[r²SCAN] diamond cubic elemental silicon, complex of substitutional boron and chromium in an interstitial position (B_Si–Cr_i), charge 0, C3v symmetry (remark: further local modes may be missing): minimum B-Si bond distance at the defect in the 64-site cell with one k-point = 2.067 Å, net spin magnetic moment = 5 Bohr magnetons